Ni₂Si (dinickel silicide) (Pnma), free-standing (010) nanofilm (thickness 0.74 nm), conduction along [001] at 300 K, 4 atomic planes thick by r2SCAN (remark: not checked against measurements) => ballistic conductance per unit width at E − EF = -0.2 eV 4.69 G₀/nm, ballistic conductance per unit width at E − EF = -0.1 eV 4.77 G₀/nm, ballistic conductance per unit width at E − EF = +0.1 eV 6.70 G₀/nm, ballistic conductance per unit width at E − EF = +0.2 eV 6.79 G₀/nm
PtSi (Pnma), free-standing 1.45 nm thick (010) film, 8 atomic layers, 300 K, current along [100] by RPBE on rescaled r²SCAN geometries (remark: not checked against measurements) => ballistic Landauer conductance per width 7.84 G₀/nm, area-normalized ballistic conductance 0.416 ×10¹⁵ S/m², conductance per unit cross section relative to bulk in the ballistic limit 0.958, electrical conductivity normalized to the bulk value for the same constant relaxation time 0.613
Ir (iridium) (Fm3̄m), free-standing (111) nanofilm (thickness 3.11 nm), slab of 14 atomic layers, ordered F adlayer (7.8 atoms/nm²) on the top surface, 300 K, transport along [12̄1] by RPBE on rescaled r²SCAN geometries (remark: not checked against measurements) => ballistic Landauer conductance per width 60.6 G₀/nm, area-normalized ballistic conductance 1.49 ×10¹⁵ S/m², conductance per unit cross section relative to bulk in the ballistic limit 0.756, electrical conductivity normalized to the bulk value for the same constant relaxation time 0.592, G_bal/G_bal,clean along the same crystal direction 0.900
CuAl₂ (copper dialuminide) (I4/mcm), free-standing (101) nanofilm (thickness 1.12 nm), 18-atomic-layer slab, both surfaces Al-terminated, unrelaxed spacing of 0.34 Å to the subsurface Cu layer, ordered N adlayer (4.3 atoms/nm²) on the top surface, T = 300 K, transport along [11̄1̄] by r2SCAN (remark: not checked against measurements; partly reconstructed from the ideal cut) => ballistic Landauer conductance per width 6.14 G₀/nm, area-normalized ballistic conductance 0.424 ×10¹⁵ S/m², conductance per unit cross section relative to bulk in the ballistic limit 0.443, electrical conductivity normalized to the bulk value for the same constant relaxation time 0.261
OsAl (Pm3̄m), free-standing (111) nanofilm (thickness 3.03 nm), 35 atomic layers, Al-terminated on both sides, T = 300 K, transport along [12̄1] by RPBE on rescaled r²SCAN geometries (remark: not checked against measurements) => ballistic Landauer conductance per width 33.6 G₀/nm, area-normalized ballistic conductance 0.849 ×10¹⁵ S/m², conductance per unit cross section relative to bulk in the ballistic limit 0.633, electrical conductivity normalized to the bulk value for the same constant relaxation time 0.405
PdSi (Pnma), free-standing 1.84 nm thick (001) film, 24 atomic layers, both faces Si-terminated and cut 0.73 Å above the next Pd layer, 300 K, current along [010] by PBEsol + non-self-consistent spin-orbit coupling on rescaled r²SCAN geometries (remark: not checked against measurements) => ballistic conductance per unit width at E − EF = -0.2 eV 11.9 G₀/nm, ballistic conductance per unit width at E − EF = -0.1 eV 11.4 G₀/nm, ballistic conductance per unit width at E − EF = +0.1 eV 10.9 G₀/nm, ballistic conductance per unit width at E − EF = +0.2 eV 11.0 G₀/nm
RhSi (Pnma), free-standing 0.93 nm thick (010) film, 6 atomic layers, 300 K, current along [001] by r2SCAN (remark: not checked against measurements) => ballistic Landauer conductance per width 2.27 G₀/nm, area-normalized ballistic conductance 0.190 ×10¹⁵ S/m², conductance per unit cross section relative to bulk in the ballistic limit 0.794, electrical conductivity normalized to the bulk value for the same constant relaxation time 0.424
PtAl₂ (platinum dialuminide) (Fm3̄m), free-standing (110) nanofilm (thickness 2.29 nm), conduction along [001] at 300 K, 11 atomic planes thick by PBEsol + non-self-consistent spin-orbit coupling on rescaled r²SCAN geometries (remark: not checked against measurements) => ballistic conductance per unit width at E − EF = -0.2 eV 18.1 G₀/nm, ballistic conductance per unit width at E − EF = -0.1 eV 18.4 G₀/nm, ballistic conductance per unit width at E − EF = +0.1 eV 17.1 G₀/nm, ballistic conductance per unit width at E − EF = +0.2 eV 15.9 G₀/nm
Pt₂Si (diplatinum silicide) (I4/mmm), free-standing (101) nanofilm (thickness 2.96 nm), 27 atomic layers thick, terminated on each side by Pt 0.82 Å above the next Si plane before relaxation, current in the [010] direction at 300 K by RPBE on rescaled r²SCAN geometries (remark: not checked against measurements) => ballistic conductance per unit width at E − EF = -0.2 eV 16.2 G₀/nm, ballistic conductance per unit width at E − EF = -0.1 eV 15.7 G₀/nm, ballistic conductance per unit width at E − EF = +0.1 eV 15.5 G₀/nm, ballistic conductance per unit width at E − EF = +0.2 eV 15.8 G₀/nm
Ru₂Al₃ (I4/mmm), free-standing (101) nanofilm (thickness 0.66 nm), 11 atomic layers, symmetric Al termination, as-cut d12 = 0.58 Å to the subsurface Al layer, T = 300 K, I ∥ [010] by PBEsol on rescaled r²SCAN geometries (remark: not checked against measurements) => ballistic conductance per unit width at E − EF = -0.2 eV 5.79 G₀/nm, ballistic conductance per unit width at E − EF = -0.1 eV 4.93 G₀/nm, ballistic conductance per unit width at E − EF = +0.1 eV 4.37 G₀/nm, ballistic conductance per unit width at E − EF = +0.2 eV 4.16 G₀/nm
Ta₂Si (ditantalum silicide) (I4/mcm), free-standing (100) nanofilm (thickness 0.72 nm), 7 atomic layers, Si-terminated on both sides, T = 300 K, transport along [010] by PBEsol + non-self-consistent spin-orbit coupling on rescaled r²SCAN geometries (remark: not checked against measurements) => ballistic Landauer conductance per width 3.60 G₀/nm, area-normalized ballistic conductance 0.390 ×10¹⁵ S/m², conductance per unit cross section relative to bulk in the ballistic limit 1.51, electrical conductivity normalized to the bulk value for the same constant relaxation time 1.38
NiSi₂ (nickel disilicide) (Fm3̄m), free-standing (111) nanofilm (thickness 0.62 nm), 6 atomic layers thick, terminated on each side by Si 0.78 Å above the next Ni plane before relaxation, current in the [101̄] direction at 300 K by r2SCAN (remark: not checked against measurements; magnetic here, unlike the bulk, perhaps spuriously; another spin state competes) => ballistic Landauer conductance per width 4.48 G₀/nm, area-normalized ballistic conductance 0.559 ×10¹⁵ S/m², conductance per unit cross section relative to bulk in the ballistic limit 1.01, majority-spin ballistic conductance fraction G_maj/(G_maj + G_min) 65 %
Al₃Hf (I4/mmm), free-standing (112) nanofilm (thickness 2.35 nm), D0₂₂ structure, 10 atomic layers, 300 K, current along [111̄] by PBEsol on rescaled r²SCAN geometries (remark: not checked against measurements) => ballistic conductance per unit width at E − EF = -0.2 eV 11.1 G₀/nm, ballistic conductance per unit width at E − EF = -0.1 eV 10.7 G₀/nm, ballistic conductance per unit width at E − EF = +0.1 eV 10.2 G₀/nm, ballistic conductance per unit width at E − EF = +0.2 eV 9.09 G₀/nm
OsSi (Pm-3m), free-standing 1.46 nm thick (110) film, 7 atomic layers, 300 K, current along [001] by r2SCAN (remark: not checked against measurements) => ballistic Landauer conductance per width 11.9 G₀/nm, area-normalized ballistic conductance 0.632 ×10¹⁵ S/m², conductance per unit cross section relative to bulk in the ballistic limit 1.46, electrical conductivity normalized to the bulk value for the same constant relaxation time 0.862
Cu (Fm-3m), free-standing 1.14 nm thick (110) film, 9 atomic layers, with 5.5 Cl atoms/nm² adsorbed in an ordered layer on the top face, 300 K, current along [001] by RPBE on rescaled r²SCAN geometries (remark: not checked against measurements) => ballistic Landauer conductance per width 11.6 G₀/nm, area-normalized ballistic conductance 0.767 ×10¹⁵ S/m², conductance per unit cross section relative to bulk in the ballistic limit 0.729, electrical conductivity normalized to the bulk value for the same constant relaxation time 0.547, G_bal/G_bal,clean along the same crystal direction 0.858
Ru (ruthenium) (P6₃/mmc), free-standing (112̄0) nanofilm (thickness 0.68 nm), slab of 5 atomic layers, ordered N adlayer (5 atoms/nm²) on the top surface, 300 K, transport along [11̄00] by r2SCAN (remark: not checked against measurements; magnetic here, unlike the bulk, perhaps spuriously; functionals differ widely on its moments) => ballistic conductance per unit width at E − EF = -0.2 eV 6.11 G₀/nm, ballistic conductance per unit width at E − EF = -0.1 eV 5.84 G₀/nm, ballistic conductance per unit width at E − EF = +0.1 eV 5.40 G₀/nm, ballistic conductance per unit width at E − EF = +0.2 eV 5.87 G₀/nm